DFT results

N in place of O at the 180° domain wall on (010) in polar orthorhombic (Pca21) HfO2, with the tetragonal pattern kept and the polar layers in register, at -1% biaxial strain across the polar axis, charge -1, defect at (0.25, 0.25, 0.25) of the non-polar parent's cell, 4-fold O site, one defect per 53 Å² of wall; r²SCAN+rVV10; smallest N bond length, most stable domain-wall configuration 2.08 Å; Bader atomic charge of N in the minimum-energy configuration at the domain wall -1.73 e; minimum N bond length in the lower-energy domain 2.08 Å; q$_{Bader}$(N) in the preferred domain -1.73 e